Simulation summary

Calculations on GaGeSe [R-3m] with vdW-DF3-opt2 yield a density of 4.99 g/cm³, an energy above competing phases of 11 meV/atom and a states at Fermi level of 0.00 per eV per atom.

Calculations on Ba₅CrN₅ [C2/m, No. 12] with r²SCAN+rVV10 yield a density of 5.00 g/cm³ and a cohesive energy of 4.52 eV/atom.

With r²SCAN+rVV10, we obtain for Ag₂CdSiSe₃S [Cm, No. 8] a density of 5.33 g/cm³, an energy above competing phases of 43 meV/atom and a cohesive energy of 3.40 eV/atom.

With DFT (r2SCAN), we obtain for BiGaO3 [Pcca] a density of 7.79 g/cm³, an energy above competing phases of 16 meV/atom and a cohesive energy of 4.41 eV/atom.

Calculations on Sr3Mo2O7 [C2/c] with r²SCAN+U yield a density of 5.68 g/cm³ and an energy above competing phases of -3 meV/atom.

With DFT (r2SCAN), we obtain for coloradoite (mercury(II) telluride) a density of 7.68 g/cm³, an energy above competing phases of -194 meV/atom, a cohesive energy of 1.57 eV/atom and a states at Fermi level of 0.01 per eV per atom. Experimentally, it has a density of 8.0855 g/cm³ (sphalerite, 298 K, X-ray density) and a cohesive energy of 1.64 eV per atom.

Calculations on Mo₂IrB₂ [Pnnm, No. 58] with DFT (r2SCAN) yield a density of 12.04 g/cm³, an energy above competing phases of 43 meV/atom, a cohesive energy of 6.58 eV/atom and a states at Fermi level of 0.47 per eV per atom.

With r²SCAN+rVV10, we obtain for Na2N2F [R-3m] a density of 2.45 g/cm³, an energy above competing phases of 23 meV/atom, a cohesive energy of 3.84 eV/atom and a states at Fermi level of 0.32 per eV per atom.

With DFT (r2SCAN), we obtain for AuTl₃Bi [P4₂/mnm, No. 136] a density of 11.58 g/cm³, an energy above competing phases of 14 meV/atom, a cohesive energy of 2.42 eV/atom and a states at Fermi level of 0.36 per eV per atom.

Calculations on Sc₂In₃ [P4/m, No. 83] with DFT (r2SCAN) yield a density of 6.39 g/cm³, an energy above competing phases of 19 meV/atom, a cohesive energy of 3.53 eV/atom and a states at Fermi level of 0.66 per eV per atom.

With DFT (r2SCAN), we obtain for Sr₂Ag₅ScS₆ [C2/m, No. 12] a density of 5.26 g/cm³, an energy above competing phases of 20 meV/atom and a cohesive energy of 3.99 eV/atom.

With DFT (r2SCAN), we obtain for calcite-type aluminium orthoborate a density of 3.60 g/cm³, an energy above competing phases of 2 meV/atom and a cohesive energy of 6.62 eV/atom.

With DFT (r2SCAN), we obtain for zircon terbium orthovanadate a density of 5.64 g/cm³ and an energy above competing phases of -209 meV/atom.

With r²SCAN+rVV10, we obtain for La₃NiPd [C2/m, No. 12] a density of 7.26 g/cm³, an energy above competing phases of 33 meV/atom, a cohesive energy of 4.82 eV/atom and a states at Fermi level of 0.79 per eV per atom.

With r²SCAN+U, we obtain for La3VO6 [Cmc21] a density of 5.85 g/cm³ and an energy above competing phases of 64 meV/atom.

With DFT (r2SCAN), we obtain for Ca₃AlSb₃ [Pnma, No. 62] a density of 4.09 g/cm³, an energy above competing phases of -16 meV/atom and a cohesive energy of 3.52 eV/atom. Experiment gives Ca3AlSb3 (Pnma) a density of 4.14 g/cm³ (orthorhombic, calculated from X-ray cell).

With DFT (r2SCAN), we obtain for YCo₄B [P6/mmm, No. 191] a density of 7.55 g/cm³, an energy above competing phases of 64 meV/atom and a cohesive energy of 5.05 eV/atom.

With DFT-PBEsol, we obtain for Pr₂PdGa₇ [P-4m2, No. 115] a density of 7.65 g/cm³, an energy above competing phases of 29 meV/atom and a states at Fermi level of 0.35 per eV per atom.

Calculations on TiTa3N4 [Pm-3m] with DFT (r2SCAN) yield a density of 12.96 g/cm³, an energy above competing phases of 263 meV/atom, a cohesive energy of 7.17 eV/atom and a states at Fermi level of 0.41 per eV per atom.

Calculations on ordered CuGa₀.₅Al₀.₅S₂ [I-4, No. 82] with DFT (r2SCAN) yield a density of 3.96 g/cm³, an energy above competing phases of 1 meV/atom and a cohesive energy of 4.09 eV/atom.

With DFT (r2SCAN), we obtain for KSn₄Se₈ [R-3m, No. 166] a density of 4.38 g/cm³, an energy above competing phases of 12 meV/atom, a cohesive energy of 3.19 eV/atom and a states at Fermi level of 0.24 per eV per atom.

Calculations on LiSn₂Te₃ [Immm, No. 71] with r²SCAN+rVV10 yield a density of 6.03 g/cm³, an energy above competing phases of 9 meV/atom, a cohesive energy of 3.16 eV/atom and a states at Fermi level of 0.40 per eV per atom.

Calculations on Y₄TeS₂ [R-3m, No. 166] with r²SCAN+rVV10 yield a density of 5.14 g/cm³, an energy above competing phases of 58 meV/atom, a cohesive energy of 5.46 eV/atom and a states at Fermi level of 0.46 per eV per atom.

Calculations on FeTa3S6 [P6322] with DFT (r2SCAN) yield a density of 7.40 g/cm³, an energy above competing phases of -11 meV/atom, a cohesive energy of 5.79 eV/atom and a states at Fermi level of 0.34 per eV per atom.

With DFT (r2SCAN), we obtain for Ba₄ZnO [Immm, No. 71] a density of 4.73 g/cm³, an energy above competing phases of 127 meV/atom, a cohesive energy of 2.95 eV/atom and a states at Fermi level of 0.76 per eV per atom.

Calculations on Ce₂CO [I4₁/amd, No. 141] with DFT (r2SCAN) yield a density of 7.58 g/cm³, an energy above competing phases of 0 meV/atom, a cohesive energy of 6.36 eV/atom and a states at Fermi level of 0.93 per eV per atom.

With r²SCAN+rVV10, we obtain for Li₂Cu₃ [I4/mmm, No. 139] a density of 5.59 g/cm³, an energy above competing phases of 62 meV/atom, a cohesive energy of 3.07 eV/atom and a states at Fermi level of 0.29 per eV per atom.

Calculations on Nd₆TaO₁₂ [P-1, No. 2] with DFT (r2SCAN) yield a density of 7.12 g/cm³ and an energy above competing phases of 31 meV/atom.

Calculations on DyIrGe [Pnma, No. 62] with DFT (r2SCAN) yield a density of 12.76 g/cm³, an energy above competing phases of -34 meV/atom and a states at Fermi level of 0.32 per eV per atom.

Calculations on BiInO₂ [P6₃/mmc, No. 194] with DFT (r2SCAN) yield a density of 8.79 g/cm³, an energy above competing phases of 66 meV/atom, a cohesive energy of 3.93 eV/atom and a states at Fermi level of 0.13 per eV per atom.

With DFT (r2SCAN), we obtain for Ba₃AlO₅ [Pnma, No. 62] a density of 5.58 g/cm³, an energy above competing phases of 46 meV/atom and a cohesive energy of 5.51 eV/atom.

Calculations on Sb₈Te₉ [R-3m, No. 166] with DFT (r2SCAN) yield a density of 6.13 g/cm³, an energy above competing phases of -2 meV/atom and a cohesive energy of 2.51 eV/atom.